Task: estimate the r2SCAN+SOC result for a neutral aluminum antisite on the gallium site (site 2 of 3) in InGa3Al3Sb7 [Imm2] (28-atom cell, from the pure elements) (remark: doubtful: it includes the strain energy of another functional's geometry).
Answer: E_form -0.1 eV